First-principles data

r²SCAN+rVV10 predicts that the reaction As-Se + HF → As-F + H-Se of one molecule with one As-Se bond in glassy As₂Se₃ (single representative site in the absence of the molecule, bond length 2.4 Å, bond angle 100° at Se, nearest neighbors 3 Se for the attacked As and 2 As for the leaving Se) (remark: a learned potential made the glass) has a net Bader charge of the arsenic atom under attack of 0.49 e and an atoms-in-molecules (AIM) net charge of the leaving selenium of -0.32 e.